Calculations on the HOCl + SiH(OH)(GeH3)2 reaction yielding HCl + SiH(OH)(GeH3)(OGeH3) in water (non-ionized species at 1 mol·L⁻¹ in pure water, solvent not modeled explicitly) with ωB97M-V/C-PCM//B3LYP-D4 (remark: checked against only a few measurements) yield a change in Gibbs energy on reaction at 25 °C of -370.2 kJ/mol.

Calculations on gaseous In(NH2)(NHtBu)2 (name: amidobis(tert-butylamido)indium) with ωB97X-D3(BJ) yield a distance from the In centre to the nearest ligand N atom of 2.013 Å, a maximum In–N distance (central atom to ligand) of 2.028 Å, a minimum N-In-N angle of 113 degrees and a maximum bond angle θ(N-In-N) of 124 degrees.

Calculations on gaseous NiH(dmap) (name: (1-dimethylamino-2-propoxo)hydridonickel) with PBE0-D3(BJ)//ωB97X-D3(BJ) (remark: not checked against measurements; the ion is at best metastable) yield an adiabatic ionization energy of 7.85 eV.

With rev-vdW-DF2, we obtain for the band of the antisymmetric C-H stretch of CH3 bonded to C (4 modes per cell) at the reacting site before the step N-Hf(NH2)(NEtMe)2* + NH3 → N-Hf(NH2)2(NEtMe)* + HNEtMe (earlier: Hf(NEtMe)4 binds at N-H and loses NEtMe as HNEtMe, then NH3 replaces the grafted group's NEtMe with NH2, releasing HNEtMe) on (0001) face of beta-Si3N4 carrying 6.0 NH2 sites and 6.0 NH sites per nm² (computational cell 1.5 nm² in area) an average length of the bonds undergoing the stretching vibration of 1.103 Å.

Calculations on vacancy-assisted rhodium migration in hexagonal NbSi2 (P6_222, No. 180) (substituting for Si, as a complex with a vacant Si site) with RPBE on r²SCAN geometries (remark: the same calculation in r2SCAN missed its lab check) yield a Q at fixed vacancy concentration of 0.46 eV.

Calculations on the band of the Si-O stretch of OH bonded to Hf and Si (one mode per cell) at the reacting site after the step O-Hf(NEtMe)(OH)2* + H2O → O-Hf(OH)3* + HNEtMe (earlier: Hf(NEtMe)4 binds at O-H and loses NEtMe as HNEtMe, then H2O replaces the grafted group's NEtMe with OH, releasing HNEtMe (twice)) on α-cristobalite SiO2(101) with a single-silanol density of 4.9 nm⁻² (computational cell 1.6 nm² in area) with r²SCAN+rVV10 (remark: such values missed their lab check in r2SCAN+rVV10; the product may have lower forms) yield a wave number (harmonic) of 852 cm-1 and a harmonic wavenumber with deuterium substituted for hydrogen of 859 cm-1.

With LDA on r²SCAN+rVV10 geometries, we obtain for the short-circuited Al(110)/Pca2_1-ZrO2(001)/Al(110) heterostructure (8 cation planes thick, fcc Al strained to fit the film, abrupt single-domain model, polarization counted from cubic fluorite, polarized from bottom to top, with one O moved from the film's outermost layer into the electrode at the bottom interface, one per 80 Å², neutral cell) (remark: the same calculation in r2SCAN+rVV10 missed its lab check; the electrode is strained by up to 6.5%; an electrode reconstructed) an E(O moved into electrode) − E(O on its original site) of 0.72 eV.

With transition-state theory on rev-vdW-DF2//r²SCAN+rVV10, we obtain for the etch step CH2F2(g) → CH2F (on 1 Ni and 1 O) + F (on 1 Ni) (CH2F2 breaking its C-F bond) on clean NiO(100) surface (periodic surface cell, 1.38 nm² in area) (remark: not checked against measurements; a lower path may exist; no Hubbard U) a log10 r (r in s⁻¹ per free site) from the gas phase at 1 Torr, 25 °C of -26.2, a log10 r (r in s⁻¹ per free site) from the gas phase at 1 Torr, 250 °C of -14.1, a log10 r (r in s⁻¹ per free site) from the gas phase at 1 Torr, 600 °C of -7.4, a log10 of the kinetic constant in s⁻¹ for the adsorbed molecule passing over the barrier at 25 °C of -19.3, a log10 of the kinetic constant in s⁻¹ for the adsorbed molecule passing over the barrier at 250 °C of -5.5 and a log10 of the kinetic constant in s⁻¹ for the adsorbed molecule passing over the barrier at 600 °C of 1.9.

Calculations on W_i in bixbyite La2O3 with HSE06 (remark: a lower state may be missing; spin-orbit coupling matters here, and is left out; less sure for a partly filled d or f shell; r2SCAN misplaces the host's 4f levels; a charge may not be stable; the host's gap may be too narrow; this method missed its lab check) yield a (4+/5+) thermodynamic transition level above the valence band edge of 2.42 eV, a (4+/5+) thermodynamic transition level below the conduction band edge of 2.53 eV, a (3+/4+) thermodynamic transition level above the valence band edge of 2.55 eV, a (3+/4+) thermodynamic transition level below the conduction band edge of 2.40 eV, a (2+/3+) thermodynamic transition level above the valence band edge of 3.41 eV and a (2+/3+) thermodynamic transition level below the conduction band edge of 1.54 eV.

Calculations on P_Pb in B1 PbS with r²SCAN+rVV10 yield a nearest-neighbor P-S distance (charge state +1) of 2.15 Å and a displacement of P from the lattice site in charge state +1 of 0.56 Å.

Calculations on the etch step H2O2(g) → H2O (near the surface, with no covalent bond to it) + O (on the site's neighbour Si and a further Si), with the surface's Si-Si and P-Si parted (the first reaction of H2O2 near the Si-Si back bond of (*Si)2(*SiH)SiH; doped with P; P in place of a subsurface Si, two bonds from the site) on (100) silicon with a 2×1 dimer reconstruction and every dimer atom singly H-terminated (simulation box with 1.18 nm² in-plane area) with HSE06-D3(BJ)//r²SCAN+rVV10 (remark: not checked against measurements; a state is metallic, and so sensitive to the k-mesh; for very heavy doping, and the dopant's effect is uncertain by about 0.1 eV; its electronic state is in doubt) yield a relative energy of the product (separated reactants = 0) of -3.77 eV.

Calculations on a single Au atom adsorbed on Ir(111) at a biaxial strain of −1.5% with transition-state theory on PBEsol with r²SCAN+rVV10's prefactor (remark: not checked against measurements; only a scale, as the barrier is under 3 kT) yield an adatom hop rate per path along the easy diffusion direction at 400 °C of 7.3e+10 s⁻¹.

Calculations on perovskite BaZrO3:Al,Ta (1 Al_Zr + 1 Ta_Zr per 8 f.u.) (lowest arrangement found, stress-free, space group Pm-3m) with DD-PBE0 on r²SCAN+rVV10 geometries (remark: not checked against measurements) yield a calculated band-gap energy of 4.62 eV.

With r²SCAN, we obtain for an extra Rh atom in amorphous Ta2O5 (charge 0, mean over cells) (remark: not checked against measurements; a learned potential made the glass) a diffusion barrier for 10 Å of travel starting at the global-minimum site of 1.25 eV.

Calculations on a Zn atom (bonded to 5 O at 2.03 to 2.12 Å) in amorphous multicomponent oxide with In, Ga and Zn cations in a mole ratio of 5:1:3 (undefected host, quenched structure no. 5) with r²SCAN with semicore states (remark: such values missed their lab check; a learned potential made the glass) yield a ⁶⁷Zn NMR quadrupolar coupling parameter C_Q of 16.9 MHz.

With PBEsol, we obtain for monoclinic HfO2, space group P21/c, with Si on 6.25% and Sn on 6.25% of cation sites (fully relaxed, single Hf28Si2Sn2O64 SQS) (remark: not checked against measurements) a shortest pseudocubic lattice parameter of 5.072 Å, a bpc (apc ≤ bpc ≤ cpc) of 5.103 Å and a longest pseudocubic axis of 5.323 Å.

With r²SCAN with HSE06 band edges, we obtain for Si on Mg's site in MgAl2O4 spinel (Fd-3m) (with the pure elements as reservoirs) (remark: not checked against measurements) an energy of defect formation with the Fermi level at the gap centre of 0.92 eV and a favored charge state for the Fermi level at the gap center of 2 e.

Calculations on F migration along the Ti-terminated Ir(111)/TiN(111) coincidence interface (16:13 supercell match, relative rotation 13.9°, with the strain (0.8% and 0.8%) applied to TiN) with RPBE (remark: the same calculation in r2SCAN missed its lab check; an idealized interface) yield a F interstitial migration barrier along [-101] of 1.98 eV and a F interstitial migration barrier along [1-21] of 1.98 eV.

Calculations on an O atom (in C2H7OSn; bonded to H and Sn, and to Zn of the surface; donating an H bond to O) of the adsorbed product of the step O-SnMe3* + H2O → O-SnMe2(OH)* + CH4 (earlier: SnMe4 binds at O-H and loses Me as CH4) on hydroxylated (0001) surface of wurtzite ZnO with 5.6 bridging OH groups per nm² (surface coverage 0.92 nm⁻²) with r²SCAN on r²SCAN+rVV10 geometries (remark: the slab has an unscreened polarization field; the product may have lower forms) yield a ground-state Bader charge of O of -1.32 e, a Q_Bader of O (final state, incl. core-hole charge) of -0.82 e and a Bader electron gain ΔN of the adsorbate in response to core ionization (overestimates the transferred charge) of 0.27.

With B3LYP-D4/C-PCM with 12 explicit outer waters, we obtain for [Pd(C2H7NO)2]2+ in water (square planar, singlet, ligand bound by 2 alcohol OH and 2 amine N, protonated at coordinated alcohol O ×2; ligand, in any protonation state: ethanolamine) an average Pd–N(amine) bond length of 2.018 Å, an average bond distance between Pd and the ligand's alcohol OH group of 2.091 Å, a nHB donated to outer-shell waters of 6 and a number of hydrogen bonds donated to the solute by outer-shell water molecules of 1.

Calculations on cubic AuAl2 (Fm-3m, No. 225) with PBEsol on rescaled r²SCAN geometries yield a DOS_bulk(EF) of 0.302 states/(eV atom).

Calculations on Ga_Pb in rock-salt PbSe (Fm-3m, No. 225) with HSE06 yield a nearest-neighbor Ga-Se distance (charge state +1) of 2.44 Å and a displacement of Ga from the lattice site in charge state +1 of 0.70 Å.

With rev-vdW-DF2, we obtain for the reaction H2* + Br* → HBr* + H* on Si/Ti-terminated C54-TiSi2(131) (axes a < b < c) (remark: not checked against measurements) an energy of reaction with all species adsorbed separately of 1.56 eV.

Calculations on the reaction Hf(CH3)2Cp2* → Hf(cyclo[CCHCHCHCH])(CH3)2(Cp)* + H* on Hf/N-terminated HfN(100) with optB88-vdW//rev-vdW-DF2 (remark: the same calculation in rev-vdW-DF2 missed its lab check; the saddle has no imaginary mode on a rigid slab) yield a transition-state energy referenced to the vapour-phase reactant of -0.61 eV.

With B3LYP-D4/C-PCM with no outer waters, we obtain for aqueous [WO2(C6H5O3)(OH)2]⁻ (distorted octahedral, singlet, ligand bound by 1 carbonyl O and 1 phenolic O; ligand, in any protonation state: maltolate) a harmonic wavenumber of the highest-frequency mode of 3805 cm-1.

Calculations on Si_Y in cubic Y2O3 (Ia-3, No. 206) (charge +2, C1 but nearly C2 symmetry, local vibrational mode: the 4th highest of 4, mostly of atoms other than the defect's Si) with r²SCAN yield a kinetic energy distribution (KED) fraction for the more strongly contributing of 2 O atoms located 1.68 Å from the defect Si of 0.34, a kinetic energy distribution (KED) fraction for the more strongly contributing of 2 O atoms located 1.69 Å from the defect Si of 0.32, a mode kinetic energy fraction on O at 1.68 Å from the defect Si atom (lower value of 2 such neighbors) of 0.14, a proportion of the vibrational mode's kinetic energy localised on the silicon of the defect of 0.09 and a mode kinetic energy fraction on O at 1.69 Å from the defect Si atom (lower value of 2 such neighbors) of 0.08.

With r²SCAN+rVV10 with PBEsol's Born charges and ε∞, we obtain for a perovskite cell of 8 SrZrO3 units with co-substitution of 1 Zr by Nb and 1 O by N (0 K clamped monodomain response, lowest-energy atomic arrangement found, zero-stress geometry in P1, axes apc ≤ bpc ≤ cpc) (remark: not checked against measurements; the cell is polar, so this may be a frozen ferroelectric's response) a secant permittivity along a between ±1 MV/cm of 40.1, a ΔPa at E = 1 MV/cm (stiffer polarity) of 3.44 μC/cm², a volumetric energy density on charging to 1 MV cm⁻¹ in the dielectrically stiffer sense along a of 1.70 J/cm³, a field-induced polarization along a at 1 MV/cm (softer sense) of 3.47 μC/cm² and a volumetric energy density on charging to 1 MV cm⁻¹ in the dielectrically softer sense along a of 1.73 J/cm³.

With r²SCAN, we obtain for an extra Au atom in amorphous Si3N4 (charge -1, Fermi level at mid-gap, mean over cells' lowest sites) (remark: not checked against measurements; a learned potential made the glass; the guest binds to a flaw of the glass in some cells) a solution energy referenced to bulk Au of 1.97 eV and a solution energy relative to a free Au atom of -1.46 eV.

With harmonic transition-state theory on RPBE//rev-vdW-DF2, we obtain for the surface reaction Al(CH3)ClF_ads → Al(CH3)F_ads + Cl_ads on RuAl(110), Al/Ru termination a log10(kf/s⁻¹) at 200 °C of 11.2, a log10(kf/s⁻¹) at 300 °C of 11.5, a log10(kf/s⁻¹) at 400 °C of 11.7, a log10(k_rev/s⁻¹) at 300 °C, per site at unit coverages of 12.6 and a reactive sticking coefficient at 300 °C (log10) of 0.0.

With PBEsol on HSE06 geometries, we obtain for Sb_Sn–N_O in tetragonal rutile SnO2 (charge +1, spin 1/2, about Cs symmetry, nucleus: Sn with 5 O at 2.02 to 2.07 Å and 1 N at 2.14 Å, 2.14 Å from the atom with the most spin) a Voronoi spin population of the atom of -0.004 electrons.

With ωB97X-D3(BJ), we obtain for an intermediate of the gas-phase ligand exchange Ti(N(CH3)2)2Cl2 + SiH2Cl2 → Ti(N(CH3)2)Cl3 + SiH2ClN(CH3)2 (singlet, with both the old and the new bonds) a ΔS with respect to the free reactants at 298 K and 1 bar of -203.7 J/(mol K) and a q_Hirshfeld (first reactant fragment) of 0.13 e.

With r²SCAN+rVV10, we obtain for one triplet O2 molecule in HfO2 glass (min.-energy site, 1 cell, d(center–nearest atom) = 2.08 Å in pristine glass, min. contact d(O···O) = 2.29 Å) (remark: not checked against measurements; a learned potential made the glass; bonds of the glass change; the search can miss sites where the gas takes an electron or reacts; the gas is partly an ion, which semilocal DFT favours) a solution energy (relative to the free gas, negative if bound) of 1.04 eV and a ZPE correction to the solution energy of 0.06 eV.